DFT results

rutile SnO2 (P42/mnm), Ga on Sn's site next to a vacancy of O
functional: hybrid DFT (HSE06)
E(2+/+) - E_VBM: 0.10 eV
E_CBM - E(2+/+): 2.75 eV

Ca4 S1 Sb2(110) surface (I-42d), terminated by Ca (out of CaSb), with Ca, Sb (out of CaSb) and S beneath, from the bulk band edges
functional: hybrid DFT (HSE06)
CBM depth below vacuum: 0.84 eV

half-Heusler ScPdSb (F-43m), Te on Sb's site
functional: r²SCAN with HSE06 band edges
remark: further charges may be stable
E(+/0) - E_VBM: 0.44 eV
E_CBM - E(+/0): 0.03 eV

Ge1 Se3 Tl2 (P-1), antisite Se on the Tl sublattice, 2i site at (0.11, 0.44, 0.33), under the growth conditions most favorable for the defect
functional: r²SCAN+rVV10 with HSE06 band edges
ΔE_f(q = +1) with the Fermi energy at the VBM: 0.66 eV
ΔE_f(q = 0) with the Fermi energy at the VBM: 1.42 eV
ΔE_f(q = -1) with the Fermi energy at the VBM: 1.97 eV

Ba2 Cr2 Cs1 F11(103) surface (I4/mmm), terminated by half a plane of F, with 2 F beneath
functional: r²SCAN+U
occupied surface-state level above the bulk VBM: 1.00 eV
surface LUMO depth below the bulk conduction band minimum: 1.43 eV
direction-averaged surface stress (tensile positive): 0.2 N/m

Pt3 S8 Ta2 (Pbam)
functional: DFT (r2SCAN)
ΔH_f: -0.88 eV per atom

ferroelectric orthorhombic HfO₂, Zr-O pair (Zr_Hf–Oᵢ)
functional: PBE0
remark: the host may rearrange around Zr_Hf–O_i(+2); the host may rearrange around O_i(+2)
complex binding energy for Zr_Hf⁰ + Oᵢ²⁺ → (Zr_Hf-Oᵢ)²⁺ (positive means attraction): -0.06 eV

wurtzite ZnO (P6₃mc), substitutional Pd on the Zn site, in the growth environment that most promotes this defect
functional: r²SCAN with HSE06 band edges
defect formation energy at mid-gap: 2.04 eV